Simulation summary

barium osmium gallium oxide (Ba2OsGaO6) in No. 225
functional: HSEsol
remark: not the ground state
maximum local spin moment: 1.414 μB

lead tin vanadium oxide (Pb2SnV6O18) in No. 160
functional: PBE+U
maximum local spin moment: 0.000 μB

copper vanadium selenide (CuV2Se4) in No. 227
functional: HSE03
remark: not the ground state
maximum local spin moment: 1.659 μB

h-ScMnO3
functional: r2SCAN
maximum local spin moment: 3.650 μB
experiment: ordered moment = 4 μB (hexagonal, for Mn, 4.2 K, approximate)

manganese zinc telluride (MnZnTe2) in No. 160
functional: PBE
remark: not the ground state
maximum local spin moment: 4.133 μB

Fe2MnAsO6 in No. 146
functional: PBE+U
maximum local spin moment: 4.600 μB

sodium manganese oxide (Na4Mn5O12) in No. 147
functional: PBE+U
maximum local spin moment: 3.330 μB

KGdSiS4 in No. 11
functional: PBE+U
maximum local spin moment: 6.870 μB

MnBSbO5 in P3121
functional: PBE+U
maximum local spin moment: 4.650 μB

BaCoPtAs2 in I-4m2, on the lattice of BaCoNiAs2
functional: PW91
remark: doubtful
maximum local spin moment: 0.944 μB

CrSi in F-43m
functional: AM05
maximum local spin moment: 2.170 μB
ΔE (vs. P213 phase): 1610 meV/atom

cobalt gold silicide (Co3AuSi6) in No. 166
functional: PBE
maximum local spin moment: 0.000 μB